Calculated properties

Q: What does rev-vdW-DF2 give for YTlSe₃ (R3m)?
A: The hole mass (harmonic mean over directions) is 0.490 m_e, the shear modulus (Hill average) is 15.20 GPa, the Young's modulus (Hill average) is 39.72 GPa, the elastic constant C11 is 66.73 GPa and the elastic constant C12 is 27.08 GPa.

Task: estimate the r2SCAN result for Na₂AgTlBr₆ (R3) (remark: doubtful).
Answer: hole mass (harmonic mean over directions) 1.724 m_e

Q: What does PBEsol give for SrCaPb₂O₆ (Pmc2₁) (remark: doubtful)?
A: The hole mass (harmonic mean over directions) is 1.116 m_e.

Q: What does TASK give for BaSrCaF₆ (Imm2) (remark: doubtful)?
A: The hole mass (harmonic mean over directions) is 4.373 m_e.